Simulation summary

compound; space group; functional; magnetic moment per atom [μB per atom]
Mg3ZnSe4; Pm-3m; HSEsol; 0.00